First-principles data

Mg1 O2 Zn1 (space group Cm, monoclinic), Cm configuration, 44% heteroatomic pairs by rigid-ion Morse (force field) -> configurational energy relative to the ordered Cm structure containing 56% unlike pairs 0.488 meV/atom
Al1 Ga1 N2 (space group Cm, monoclinic), Cm configuration, 44% heteroatomic pairs by DFT-PBE -> configurational energy relative to the ordered Cm structure containing 56% unlike pairs 1.454 meV/atom